TaTi3Mn8Al4 [Pm-3m] by SevenNet-0 (machine-learned potential) => volume 13.3 Å³ per atom
TiMoNi4Si9 [Cm], neutral Ni vacancy (site 4 of 4), 45-atom cell by HSE06 => density of states within about 0.4 eV of the Fermi level 0.312 states/eV per atom